First-principles data

[HSE06 on r2SCAN geometries] amorphous InGaZnO4 of low density (4.75 g/cm³), Zn atom (bonded to 4 O; 3.20 Å from the defect) at an O vacancy holding one H (charge -1; as H on metal; the missing O was bonded to 1 In and 3 Zn; nearest metals Zn at 1.7 Å, In at 2.0 Å, Zn at 2.3 Å, Zn at 3.1 Å and Zn at 3.2 Å) (remark: such values missed their lab check; a learned potential made the glass; it may ionize in a larger cell; metals trap two of the electrons, and in HSE06 such forms are almost never as stable as charge +1): ⁶⁷Zn quadrupolar coupling constant C_Q = 14.0 MHz